DFT results

Formula	Symmetry	Case	Functional	Result
AgInₓGa₁₋ₓSe₂ (x = 0.25)	I4̄2d	chemically disordered alloy	r²SCAN+rVV10	mixing energy 2.5 meV/atom; mixing enthalpy interaction parameter 0.053 eV per shared site; mass per unit volume 5.71 g/cm^3; V/V_Vegard − 1 -0.1 %
CoAgF₅	C2/c	(010) face, terminated by a half layer of Ag₂Co₂, with 2 F beneath, from the bulk band edges	r²SCAN+U	electron affinity χ 7.08 eV
auricupride (AuCu₃)	-	neutral Cu vacancy, Cu-rich	DFT-r2SCAN	formation energy without structural relaxation 0.80 eV; ΔM_net 0.0 μ_B
Ga₂InAs₃	Cc	(010) face, InGaAs-terminated, with As beneath	r²SCAN+rVV10	surface energy γ 0.78 J/m2